PET-MAD-S 1.6 (machine-learned potential) run on CaZn3SSe3 (P3m1) finished: volume = 25 Å³/atom
DFT (r2SCAN) run on Ga5Al2P3Sb4 (R3m), at 6 GPa finished: volume = 23 Å³/atom